Calculated properties

triclinic ZrSn3Te5Se3 (P1, #1) by hybrid DFT (HSE06) (remark: doubtful: it includes the strain energy of another functional's geometry) → energy of mixing from ZrSn3Se8 and ZrSn3Te8 in the P2/m structure 2.217 meV/atom